## Ba2ZnN2 (I4/mmm)
hybrid DFT (HSE06) results
assured electron DOS mass mde calculated with the HSE06 hybrid functional: 1.23 m_e
Nv*K* for holes (HSE06): 1.2
valence-band DOS effective mass md* from HSE06: 0.94 m_e
mh* in the lightest direction (HSE06): 0.62 m_e
largest eigenvalue of the HSE06 hole effective mass tensor: 2.36 m_e
HSE06 minimum direct VB1–VB2 splitting near the VBM: 0.13 eV

## ZnGe2Se3 (P3m1)
a calculation of masses (PBEsol's bands fitted to HSE06's, with spin-orbit coupling) results
assured electron DOS mass mde calculated with the HSE06 hybrid functional: 1.41 m_e

## LiSi6S (R-3m)
a calculation of masses (PBEsol's bands fitted to HSE06's, without spin-orbit coupling) results
assured electron DOS mass mde calculated with the HSE06 hybrid functional: 2.07 m_e

## radium sulphide (RaS) (Cmcm)
a calculation of masses (PBEsol's bands fitted to HSE06's, without spin-orbit coupling) results
assured electron DOS mass mde calculated with the HSE06 hybrid functional: 0.51 m_e

## lead sulphide (PbS) (Cmcm)
a calculation of masses (PBEsol's bands fitted to HSE06's, with spin-orbit coupling) results
assured electron DOS mass mde calculated with the HSE06 hybrid functional: 0.33 m_e

## tungsten sulfide selenide (WSeS) (P-3m1)
a calculation of masses (PBEsol's bands fitted to HSE06's, with spin-orbit coupling) results
assured electron DOS mass mde calculated with the HSE06 hybrid functional: 1.98 m_e